Simulation summary

compound  space group  method  volume [Å3/atom]
Ba5YC6  C2/m  MACE-MPA-0 (machine-learned potential)  24.6